Computed values

When FrNiAsO4 in R-3 is calculated with r2SCAN+U shifted to the HSE06 gap, the RI (long-wavelength limit) is 1.77, the high-frequency dielectric constant ε_∞ is 3.13, the refractive index at 589 nm is 1.80, the Δn (long-wavelength limit) is 0.022, the birefringence at 589 nm is 0.025 and the Abbe value is 41.

When monoclinic KNaAuBi in P2₁/m is calculated with r2SCAN shifted to the HSE06 gap with spin–orbit coupling, the RI (long-wavelength limit) is 3.60, the high-frequency dielectric constant ε_∞ is 12.9, the refractive index at 589 nm is 3.51, the Δn (long-wavelength limit) is 1.568, the birefringence at 589 nm is 1.263 and the direct absorption edge (α = 1 μm⁻¹) is 0.92 eV.

We ran r2SCAN+rVV10 shifted to the HSE06 gap on orthorhombic HgCd₃S₄ in Pmn2₁ and found that its RI (long-wavelength limit) is 2.40, its high-frequency dielectric constant ε_∞ is 5.75, its refractive index at 589 nm is 2.63, its Δn (long-wavelength limit) is 0.008, its birefringence at 589 nm is 0.039 and its direct absorption edge (α = 1 μm⁻¹) is 1.79 eV.

When monoclinic BaIr₄S₈ in C2/m is calculated with r2SCAN shifted to the HSE06 gap, the RI (long-wavelength limit) is 3.32, the high-frequency dielectric constant ε_∞ is 11.0, the refractive index at 589 nm is 3.91, the Δn (long-wavelength limit) is 0.142, the birefringence at 589 nm is 0.190 and the direct absorption edge (α = 1 μm⁻¹) is 1.84 eV.

We ran r2SCAN shifted to the HSE06 gap on BaVAsO6 in P312 and found that its RI (long-wavelength limit) is 2.08, its high-frequency dielectric constant ε_∞ is 4.35, its refractive index at 589 nm is 2.18, its Δn (long-wavelength limit) is 0.115, its birefringence at 589 nm is 0.138 and its Abbe value is 15.

We ran r2SCAN shifted to the HSE06 gap with spin–orbit coupling on cubic K₃TaPo₄ in I4̄3m and found that its RI (long-wavelength limit) is 2.67, its high-frequency dielectric constant ε_∞ is 7.10, its refractive index at 589 nm is 2.90, its direct absorption edge (α = 1 μm⁻¹) is 1.07 eV, its computed energy difference ΔE (absorption onset minus band gap) is 0.00 eV and its direct absorption edge (α = 10 μm⁻¹) is 1.87 eV.

We ran r2SCAN shifted to the HSE06 gap on Ba2(BO3)I in P-3m1 and found that its RI (long-wavelength limit) is 1.80, its high-frequency dielectric constant ε_∞ is 3.24, its refractive index at 589 nm is 1.83, its Δn (long-wavelength limit) is 0.024, its birefringence at 589 nm is 0.025 and its Abbe value is 38.

When orthorhombic NaPF₆·H₂O in Pnna is calculated with r2SCAN shifted to the HSE06 gap, the RI (long-wavelength limit) is 1.35, the high-frequency dielectric constant ε_∞ is 1.81, the refractive index at 589 nm is 1.35, the Δn (long-wavelength limit) is 0.018, the birefringence at 589 nm is 0.018 and the Abbe value is 130.